compound, symmetry, system, method, remark, kinetic barrier to dissociation of surface-bound H2 with the r2SCAN meta-GGA [eV], r2SCAN saddle-point energy for H2 dissociation [eV], r2SCAN energy of H2 fragments coadsorbed on neighboring sites [eV]
Ni6Si2B, P-62m, (11-21) slab, DFT-r2SCAN, "on the NiB side of (11−21), nearest to Ni", 0.01, -0.64, -1.29
Pd2CuAg5, P4/mmm, (112) slab, DFT-r2SCAN, "on (112), nearest to Pd", 0.28, -0.04, -0.34